Simulation summary

HSE06 on r²SCAN geometries run on a-InGaZnO4 (low density, 5.53 g/cc), Zn atom (neighbours O at 1.86, 1.90, 2.17 and 2.21 Å; nearest metal Zn at 2.75 Å; 2.64 Å from the defect) at an O vacancy holding one H (charge 0; as H on metal; the missing O was bonded to 1 In, 2 Ga and 1 Zn; nearest metals Ga at 1.8 Å, In at 2.5 Å, Ga at 2.6 Å, Zn at 2.6 Å and Zn at 3.3 Å) (remark: not checked against measurements; a learned potential made the glass; it may ionize in a larger cell; the isotropic part lacks core polarization; this form is never the stable one in HSE06) finished: isotropic ⁶⁷Zn hyperfine coupling = 13.0 MHz, principal ⁶⁷Zn hyperfine value (smallest in size) = 4.1 MHz, principal ⁶⁷Zn hyperfine value (middle in size) = 11.8 MHz, principal ⁶⁷Zn hyperfine value (largest in size) = 23.1 MHz